First-principles data

Compound	Symmetry	Functional	Remark	Result
TaNbCu3Ti3	P4mm	PBEsol	-	formation enthalpy 0.05 eV/atom
CaBeAsH	P3m1	MACE-MPA-0 (machine-learned potential)	without LO-TO splitting	highest Γ-point phonon frequency 1431 cm⁻¹
GaSrPO	No. 156	PBEsol	-	bulk modulus 74 GPa
WZr₂Si₆	No. 21	vdW-DF2	doubtful: it includes the strain energy of another functional's geometry	formation enthalpy -0.05 eV/atom